When the aqueous cleavage of the Si-Ge bond of SiH(SiH3)2-GeH3 (a cluster model of SiGe) by HF2⁻ (3 further explicit waters, etchant at 1 mol/L, associative path) is calculated with ωB97M-V/C-PCM//B3LYP-D4 (remark: this method missed its lab check), the free energy of the pre-reaction complex with respect to the isolated reactants at 25 °C is 37.3 kJ mol⁻¹, the ΔG‡(TS1) vs. separated reactants (Si–F formation, 25 °C) is 59.5 kJ mol⁻¹, the G(adduct intermediate) − G(separated reactants) at 25 °C is 55.6 kJ mol⁻¹, the Gibbs free energy of TS2 (Si–Ge bond cleavage with 2 H transfers) relative to the separated reactants at 25 °C is 108.8 kJ mol⁻¹ and the free energy of the product complex with respect to the isolated reactants at 25 °C is -30.6 kJ mol⁻¹. When BF3 on hydroxylated α-Al2O3(0001) with 15.3 bridging OH per nm² (coverage 0.73 × 10¹⁴ cm⁻², molecular state) is calculated with HSE06-D3//r2SCAN+rVV10 (remark: not checked against measurements), the energy of adsorption, negative when adsorption is favorable is -1.48 eV. When a surface O atom (bonded to 3 Ti; 1.9 Å below the surface's top heavy atom; one of 12 alike) of rutile TiO2 (110) surface after fluorination (5.2 × 10¹⁴ terminal and 5.2 × 10¹⁴ bridging F atoms/cm²) is calculated with r2SCAN on r2SCAN+rVV10 geometries (remark: one of several forms of this termination; the surface is metastable, as it has a lower form), the Bader charge on O in the ground state is -1.16 e, the QTAIM charge of O in the presence of the core hole, including the hole's charge is -0.75 e and the spread of the O 1s initial-state shifts across like atoms (highest minus lowest) is 0.06 eV. When the reaction Hf(NEtMe)4 → HfC12H32N4(H)* (in which the surface's O-H bond parts, with what it took from the surface in brackets; Hf(NEtMe)4 = tetrakis(ethylmethylamido)hafnium) at a full inhibitor layer of acetylacetone (enol) (bound by Hacac + OH* → C5H7O2* + H2O; 3.3 per nm²), less one molecule per cell, on amorphous HfO2 with 6.7×10¹⁴ OH/cm² (simulation cell cross-section 1.19 nm²) is calculated with HSE06-D3(BJ)//r2SCAN+rVV10 (remark: not checked against measurements; one patch of a glass that a learned potential made), the TS energy relative to separated reactants is 0.16 eV and the transition-state destabilization by the inhibitor (positive if raised), inhibited minus uninhibited surface at their respective best sites is 1.91 eV. When an isolated pair of neutral Zn and Zr atoms (lowest electronic state found, relative to the separate atoms) is calculated with scalar-relativistic ωB97M-V (remark: not checked against measurements), the two-body interaction energy at 2.2 Å separation is 1.020 eV, the two-body interaction energy at 2.4 Å separation is 0.306 eV and the two-body interaction energy at 2.6 Å separation is 0.031 eV. We ran rev-vdW-DF2 on the elementary step MoO2I* → MoOI* + O* on O-covered Mo(110) with 6.2 preadsorbed O atoms per nm² (cell cross-section 1.12 nm^2) (remark: this method puts whole depositions too far uphill; the layer rearranges into a higher form than its reference, and a lower one may exist) and found that its reaction energy with each species adsorbed separately is -0.67 eV. We ran RPBE on r2SCAN geometries on Li diffusion via vacancies in nickel monosilicide (NiSi) (Pnma) (Si sublattice, paired with V_Si, lattice parameters b < a < c) (remark: not checked against measurements; activation energies built on it missed their lab check) and found that its activation energy for migration in the [010] direction is 1.06 eV, its E_m (3D), upper bound is 1.40 eV and its highest saddle-point energy for solute jumps, relative to the most stable solute–vacancy pair is 0.30 eV. We ran rev-vdW-DF2 on an adatom of S on the S face on free-standing monolayer MoSSe (Janus 2H) (remark: such values missed their lab check) and found that its transition level ε(1+/0) measured from the VBM is -0.28 eV, its transition level ε(1+/0) measured down from the CBM is 1.90 eV and its position of the +1/0 defect transition level relative to E_vac is -6.15 eV.